Calculated properties

Task: estimate the r2SCAN meta-GGA result for In6Cr2SnO8 in Immm.
Answer: magnetic moment 0.47 μB per atom

Task: estimate the DFT (PBEsol) result for Pb3Hg3Se2Te4 in P3m1.
Answer: volume 37.7 Å3/atom